First-principles data

According to LDA+U, CuAgSe₄O₁₀ (space group P-1) has a volume of 12 Å³ per atom.
At the HSE06 level, YHfGe (space group P4/nmm) shows a volume of 23 Å³ per atom.
At the HSE06 level, Ta2Ru (space group I4/mmm) shows a density of states N(E) averaged over approximately E_F ± 0.2 eV of 0.599 states/eV per atom and a Fermi-surface average of v_F of 4.755 10⁵ m/s.
At the r2SCAN+D3(BJ) level, 1T-HfTe2 (space group P-3m1) shows a volume of 31 Å³ per atom.
At the r2SCAN+D3(BJ)-ATM level, RbScS₂O₈ (space group P-3m1) (remark: doubtful) shows a direction-averaged hole mass m_h (harmonic mean) of 3.309 m_e.
According to BEEF-vdW, Zr₆ScGa₂N₃ (space group C2/m) has a density of states N(E) averaged over approximately E_F ± 0.4 eV of 0.783 states/eV per atom.
According to PBEsol, MnNi₂CuN (space group P4/mmm) (remark: not the ground state) has a computed energy gap of 0.0 eV.
According to LDA, Ag₃AuIn₈ (space group Pm-3m) has a density of states N(E) averaged over approximately E_F ± 0.4 eV of 0.332 states/eV per atom, a Voigt–Reuss–Hill shear modulus of 14.52 GPa, a VRH Young's modulus of 40.72 GPa, a formation energy referenced to the Fm-3m phases of AuIn₂ and AgIn₂ of 0.426 meV per atom, a polycrystalline Poisson's ratio ν (Hill average) of 0.402 and a polycrystalline longitudinal elastic wave velocity v_l of 3.166 km/s.
According to HSE06, Pt2Cu2Al (space group I4/mmm) (on the lattice of Co2Cu2Al) has a density of states N(E) averaged over approximately E_F ± 0.2 eV of 0.284 states/eV per atom.
At the r2SCAN level, B₂CSe (space group I-42d) (at p = 5 GPa) (remark: without LO-TO splitting) shows an ω_max(Γ) of 995 cm^-1.
At the PBEsol level, Ta2V2WMn (space group P4mm) shows a minimum optical phonon frequency ω_min at the Γ point (imaginary modes negative) of 63.79 cm^-1.
At the HSE06 level, PdGeTe (space group F-43m) shows a computed energy gap of 0.0 eV.
According to PET-OMat-S (machine-learned potential), In₄GaAsP₄ (space group Imm2) has an elastic Debye temperature θ_D of 294.6 K.
According to PET-MAD-S 1.6 (machine-learned potential), TiPtCu₄ (space group F-43m) (remark: without LO-TO splitting) has an ω_max(Γ) of 380 cm^-1.
According to PBEsol, Mg2Y2LuIn (space group P-3m1) (+0.75% biaxial strain in the (0001) plane) has a density of states N(E) averaged over approximately E_F ± 0.2 eV of 0.836 states/eV per atom, a total energy per atom referenced to zero strain of 1.252 meV per atom and an average in-plane stress (tensile positive) of 1.016 GPa.
At the r2SCAN level, GaAl₂P₂Sb (space group Imm2) shows a volume of 23 Å³ per atom.